First-principles data

ZrV5O3 (zirconium vanadium oxide) in P31m, lattice fixed to that of ZrAg5O3
functional: optB88-vdW+SOC
remark: doubtful: the run may have ended in a false, metastable or unconverged electronic or spin state
magnetic moment: 0.43 μB/atom

YMnIr2Al intermetallic in I-4m2
functional: PBEsol
remark: not the ground state
magnetic moment: 0.69 μB/atom

Mg2EuAs2 (magnesium europium arsenide) in P-3m1, -1.5% equibiaxial strain in (0001), other strain components zero
functional: PBEsol+SOC
magnetic moment: 1.39 μB/atom

IrPdO4 in Cmmm, +2.25% biaxial strain in the (001) plane
functional: LDA+SOC
magnetic moment: 0.00 μB/atom

Fe8SbAs3 in I4mm
functional: PBEsol
magnetic moment: 1.10 μB/atom

GdTeF in P4/nmm
functional: B3LYP
magnetic moment: 2.33 μB/atom

GdIr2Si2 in I4/mmm, +2% biaxial strain in the (001) plane, other dimensions held
functional: HSE06
magnetic moment: 0.00 μB/atom

La2MnSn intermetallic in R3m
functional: LDA (VWN)
remark: not the ground state
magnetic moment: 0.69 μB/atom